First-principles data

Crystal, Space group, System, Functional, E_surf [J/m^2]
Fe2MoAl, Fm-3m, (110) surface, DFT-r2SCAN, 2.27
nickel gallium arsenide (Ni3Ga2As), Pnma, "(001) surface, non-spin-polarized", DFT-PBEsol, 1.46
cobalt aluminum silicide (Co2Al2Si), P-4c2, "(110) surface, non-spin-polarized", DFT-r2SCAN, 2.03
platinum aluminum silicide (Pt2Al3Si), Cmc21, (111) surface, DFT-r2SCAN, 1.28